Simulation summary

Compound; Space group; Case; Method; Remark; Result
GaAlNP; #115; carbon dopant on a nitrogen site, sublattice concentration 1/8; r2SCAN-L; -; electronic density of states near the Fermi level (within about 0.4 eV) 0.195 states/eV per atom
SbPbF₇; #2; indium dopant on a lead site, sublattice concentration 1/4; rVV10; -; "net spin magnetisation per cell 1 μB; maximum site-projected spin moment 0.234 μB"
Ca₃VN₃; #63; lead dopant on a vanadium site, sublattice concentration 1/4; DFT-HSE06; doubtful; maximum site-projected spin moment 0.565 μB
potassium monouranate (K₂UO₄); #139; (001)-oriented surface, film 19.8 angstroms in thickness; DFT-HSE06; -; theoretical band gap E_g 3.95 eV